Computed values

PbFCl-type zirconium oxide sulfide, biaxial ε_∥ = +2%, (001) plane
functional: PBE
strain perpendicular to the (001) plane: -1.500 %

Ta3NbO10 in Cm, +1.5% biaxial strain in the (100) plane
functional: PBEsol
longest Nb–neighbour distance in the first coordination sphere: 2.259 Å
strain perpendicular to the (100) plane: -1.335 %

tetragonal AlGaIn2N4 in I-4, biaxial ε_∥ = +1.5%, (001) plane
functional: PBEsol
remark: without LO-TO splitting
highest-frequency Γ mode without LO–TO splitting: 658 1/cm

cubic bismuth sesquioxide (Bi2O3) in Fd-3m
functional: r2SCAN+D3(BJ)
remark: without LO-TO splitting
highest-frequency Γ mode without LO–TO splitting: 631 1/cm

Ti4NbN5 in C2/m
functional: LDA
electronic DOS in a window of about ±0.2 eV centered on the Fermi energy: 0.426 states/eV per atom

Sr2HfRuO6 in I4/m
functional: PBEsol
a-axis lattice constant: 5.622 Å
c lattice constant: 8.058 Å
density: 7.183 g/cm3
average nearest-neighbor distance ⟨d_NN⟩: 2.108 Å

trigonal ordered CdS0.75Se0.25 in P3m1
functional: PBE+D3(BJ)
computed energy band gap: 0.82 eV

trigonal AlGa3In2Sb6 in P3m1, shear strain of +1.5% between the [1-100] and [11-20] directions
functional: PBE
average nearest-neighbor distance ⟨d_NN⟩: 2.718 Å
shortest bond length from Ga to its first coordination sphere: 2.686 Å
longest Ga–neighbour distance in the first coordination sphere: 2.743 Å

tetragonal lead zirconate titanate 50/50 (Pb2ZrTiO6) in P4mm
functional: rSCAN
remark: doubtful: it includes the strain energy of another functional's geometry
structural energy difference relative to the Pmm2 form: -8.98 meV per atom

cubic niobium(IV) telluride (NbTe2) in Pa-3
functional: optB86b-vdW
computed energy band gap: 0.00 eV
observed: NbTe2 (C2/m): band gap = 0 eV (a metal, no gap)

trigonal ordered Hg0.25Zn0.75Se in P3m1
functional: Stillinger-Weber (force field)
mean atomic volume: 24.0 Å³ per atom

monoclinic ordered Mg0.75Cd0.25O in C2/m
functional: vdW-DF-C09
computed smallest direct gap: 2.539 eV

monoclinic Bi4SSeTe4 in C2/m, P = 6 GPa
functional: HSE06
computed energy band gap: 0.16 eV

rhombohedral Al4C5HfZr in R3m, -3% biaxial (0001) strain at constant perpendicular cell length
functional: PET-MAD-S 1.6 (machine-learned potential)
E_strain: 34.37 meV per atom
average in-plane stress (tensile positive): -16.50 GPa

Mn5FeGe2 in Amm2, +4.5% shear strain between [100] and [010]
functional: WC
electronic DOS in a window of about ±0.2 eV centered on the Fermi energy: 0.843 states/eV per atom
spin polarization around the Fermi energy: 24.25 %
maximum spin magnetic moment on a single atom: 1.549 Bohr magnetons

monoclinic GeHfO6Pb in P2
functional: PBEsol
density: 4.675 g/cm3
average nearest-neighbor distance ⟨d_NN⟩: 1.836 Å
a-axis lattice constant: 5.830 Å
cell parameter along the b axis: 6.474 Å
c lattice constant: 5.925 Å
lattice angle β of the conventional cell: 118.3 degrees

rhombohedral Br3Cl3MoNa2 in R3m
functional: PET-OMat-S (machine-learned potential)
remark: without LO-TO splitting
highest-frequency Γ mode without LO–TO splitting: 308 1/cm

rhombohedral ordered CoGe0.125Si0.875 in R3
functional: GFN1-xTB (tight binding)
mean atomic volume: 11.5 Å³ per atom

calcite-type vanadium(III) borate, ↑↓↑↓ spin stacking of (0001) planes
functional: rSCAN
computed smallest direct gap: 1.136 eV

hexagonal ordered Sn1.5Ge1.5N4 in P-6, biaxial ε_∥ = -1%, (0001) plane
functional: PBE+D3(BJ)
computed smallest direct gap: 1.020 eV

cadmium diiodide (CdI2), ultrathin sheet, in-plane strain: -1.5%, biaxial
functional: PBEsol+D3
EA: 3.53 eV

monoclinic HfN6Ti2V3 in C2/m, -1% strain applied along the [001] axis
functional: PET-OMAD-S (machine-learned potential)
E_strain: 1.527 meV per atom
stress along the uniaxial loading direction (positive for tension): -5.365 GPa

monoclinic ordered Ga0.5In1.5O3 in Cm, +2.4% biaxial (001) strain at constant perpendicular cell length
functional: LDA
conduction-band effective mass: 0.15 m₀

hexagonal close-packed nickel, -0.8% strain applied along the [1-100] axis
functional: MEAM (force field)
E_strain: 0.590 meV per atom
stress along the uniaxial loading direction (positive for tension): -2.166 GPa